Computed values

In experiments on ZrSiO4 (amorphous), the band gap is 6.0 eV. At the BLYP level, reidite (ZrSiO4) shows a calculated maximum gap around the Fermi energy of 4.311 eV and a calculated gap between the highest occupied and lowest unoccupied levels of 4.311 eV. As measured, Nb2O5 (phase not stated) has a band gap of 3.4 eV (approximate). According to HISS, niobium oxide (Nb2O5) [P-1, No. 2] has a calculated maximum gap around the Fermi energy of 4.598 eV and a calculated gap between the highest occupied and lowest unoccupied levels of 4.598 eV. According to HISS, S_Pt[0] (next to 1 S and 5 Se) in a sheet of Pt2SSe3 (24-atom supercell) has a calculated maximum gap around the Fermi energy of 1.760 eV and a calculated gap between the highest occupied and lowest unoccupied levels of 1.760 eV. At the DD-r2SCANH level, RbSr2O6I [R-3] shows a calculated maximum gap around the Fermi energy of 6.527 eV and a calculated gap between the highest occupied and lowest unoccupied levels of 6.527 eV. At the r2SCAN+D4 level, Br_I (site 2 of 2) in rubidium indium bismuth iodide (Rb2InBiI6) [R3, No. 146] (1/24 substitution) shows a calculated maximum gap around the Fermi energy of 1.284 eV and a calculated gap between the highest occupied and lowest unoccupied levels of 1.284 eV. At the HSE06+D3(BJ) level, Cu_i[0] in BaP2O4H4 [Ccce, No. 68] (44-atom supercell) shows a calculated maximum gap around the Fermi energy of 3.102 eV, a calculated gap between the highest occupied and lowest unoccupied levels of 1.361 eV, a net μ_spin per cell of 1 Bohr magnetons and a maximum atom-resolved spin moment of 0.058 Bohr magnetons. Experimentally, undoped ZnTiO3 (R-3) has a band gap of 3.06 eV. According to HSE06, Sb_Zn in ilmenite-type ZnTiO3 [R-3, No. 148] (1/8 substitution) has a calculated maximum gap around the Fermi energy of 2.294 eV, a calculated gap between the highest occupied and lowest unoccupied levels of 0.000 eV, a net μ_spin per cell of 1 Bohr magnetons and a maximum atom-resolved spin moment of 0.129 Bohr magnetons. Experimentally, undoped BaTiO3 (tetragonal, P4mm) has a band gap of 3.3 eV. At the HSE06 level, Mg_Ti in tetragonal perovskite BaTiO3 (25% Mg substitution) shows a calculated maximum gap around the Fermi energy of 3.898 eV and a calculated gap between the highest occupied and lowest unoccupied levels of 0.000 eV. According to MS0, RhIrB2O6 [R-3, No. 148] has a calculated maximum gap around the Fermi energy of 1.836 eV and a calculated gap between the highest occupied and lowest unoccupied levels of 1.836 eV. At the PBEsol level, Ge substituting for Al in AlTiNbO6 [Cc] (1 in 4) shows a calculated maximum gap around the Fermi energy of 3.124 eV and a calculated gap between the highest occupied and lowest unoccupied levels of 0.000 eV. At the HSE06 level, Sn_Sc in potassium scandium titanium oxide (KScTi2O6) [C2/c, No. 15] (1/4 substitution) shows a calculated maximum gap around the Fermi energy of 2.677 eV, a calculated gap between the highest occupied and lowest unoccupied levels of 1.454 eV, a net μ_spin per cell of 1 Bohr magnetons and a maximum atom-resolved spin moment of 0.148 Bohr magnetons. At the DD-RSH-CAM level, Ba2H3Br [P-3m1, No. 164] shows a calculated maximum gap around the Fermi energy of 3.948 eV and a calculated gap between the highest occupied and lowest unoccupied levels of 3.948 eV. At the r2SCAN+rVV10 level, Ge_Bi in monoclinic Ba2BiSbO6 (1/4 substitution) shows a calculated maximum gap around the Fermi energy of 0.984 eV and a calculated gap between the highest occupied and lowest unoccupied levels of 0.000 eV. At the HSE06 level, Va_Ga[0] (site 3 of 5) in indium gallium aluminum phosphide (InGa5Al2P8) [Pm, No. 6] (32-atom supercell) shows a calculated maximum gap around the Fermi energy of 1.671 eV and a calculated gap between the highest occupied and lowest unoccupied levels of 0.000 eV. At the HISS level, Mn_Fe (site 2 of 2) in lithium iron oxide (LiFeO3) [P1, No. 1] (1/6 substitution) (remark: not the ground state) shows a calculated maximum gap around the Fermi energy of 2.079 eV, a calculated gap between the highest occupied and lowest unoccupied levels of 2.079 eV, a net μ_spin per cell of 17 Bohr magnetons and a maximum atom-resolved spin moment of 2.789 Bohr magnetons. At the r2SCANh level, indium gallium aluminum antimonide (InGa3Al2Sb6) [C2, No. 5] shows a calculated maximum gap around the Fermi energy of 1.152 eV and a calculated gap between the highest occupied and lowest unoccupied levels of 1.152 eV.